4H-SiC, pair made of fluorine incorporated on the carbon sublattice and vanadium incorporated on the silicon sublattice, 4H polytype, charge +3, spin 1/2, on the quasi-cubic site of C and the quasi-cubic site of Si, about C1 symmetry, nucleus: C with 3 Si at 1.86 to 1.87 Å and 1 V at 1.96 Å, 1.96 Å from the atom with the most spin / HSE06 hybrid DFT / ¹³C Fermi contact term a -13.9 MHz / dipolar part of the ¹³C hyperfine interaction, (A∥ − A_iso)/2 3.62 MHz / site spin magnetisation (Voronoi-cell integration) 0.017 electrons / N_s↑ − N_s↓ in the atom's PAW sphere -0.002 electrons
C (Fd-3m), (Be_{C}–N_{C}) defect complex, charge 0, spin 1/2, about Cs symmetry, nucleus: C with 4 C at 1.53 to 1.56 Å, 2.42 Å from the atom with the most spin, mean of 2 alike / HSE06 hybrid DFT / ¹³C Fermi contact term a 20.1 MHz / dipolar part of the ¹³C hyperfine interaction, (A∥ − A_iso)/2 5.35 MHz / site spin magnetisation (Voronoi-cell integration) 0.038 electrons / N_s↑ − N_s↓ in the atom's PAW sphere 0.004 electrons / N_p↑ − N_p↓ in the atom's PAW sphere 0.027 electrons